| formula | space group | theory | shear modulus [GPa] | Young's modulus [GPa] | Poisson ratio | density [g/cm³] | hydrostatic bulk modulus [GPa] | universal anisotropy index |
|---|---|---|---|---|---|---|---|---|
| BiSn4Sb3 | Pm-3m | r²SCAN+rVV10 | 29.2 | 75.2 | 0.29 | 7.48 | 58.8 | 1.9 |